First-principles data

Within HSE06, Nb_B in Al7 B1 N8 (space group Cm) (ordered phase of the alloy) is found to have a distance between Nb and its nearest neighbor N in the +2 charge state of 1.94 Å, an off-centre displacement of the Nb atom at charge +2 of 0.15 Å, a distance between Nb and its nearest neighbor N in the +1 charge state of 1.96 Å, an off-centre displacement of the Nb atom at charge +1 of 0.26 Å, a distance between Nb and its nearest neighbor N in the 0 charge state of 2.08 Å and an off-centre displacement of the Nb atom at charge 0 of 0.34 Å.